orthorhombic Ca3 Cd1 F8 in #65 | DFT (PBE) | longest Ca–X distance (X = first-shell neighbor): 2.389 angstrom
BaCaAl7Ga in P2, +1% biaxial strain in the (010) plane | DFT (PBE) | longest Ca–X distance (X = first-shell neighbor): 3.634 angstrom | relative change in the (010) interplanar spacing: -0.918 %
Ca3SiO in Imma | DFT (PBE) | longest Ca–X distance (X = first-shell neighbor): 2.380 angstrom
orthorhombic Ca2 In1 in #62 | DFT (PBEsol) | longest Ca–X distance (X = first-shell neighbor): 3.891 angstrom
monoclinic Ca5 Cd1 O6 in #8, +1.5% axial strain in the [100] direction | DFT (PBEsol) | longest Ca–X distance (X = first-shell neighbor): 2.416 angstrom | average Poisson strain: -0.447 %
CaCl2-type CaBr₂ in #58 | DFT (PBEsol) | longest Ca–X distance (X = first-shell neighbor): 2.891 angstrom
monoclinic Ca1 Cd4 Sb4 Ti1 in #10, -2.4% axial strain in the [010] direction | DFT (PBEsol) | longest Ca–X distance (X = first-shell neighbor): 3.883 angstrom | average Poisson strain: 1.066 %
perovskite CaRuO₃, +0.8% axial strain in the [100] direction | DFT (PBEsol) | longest Ca–X distance (X = first-shell neighbor): 2.644 angstrom | average Poisson strain: -0.334 %
CaMgHfGe2 in Cmmm, +2% biaxial strain in the (001) plane | DFT (PBEsol) | longest Ca–X distance (X = first-shell neighbor): 3.277 angstrom | relative change in the (001) interplanar spacing: -1.826 %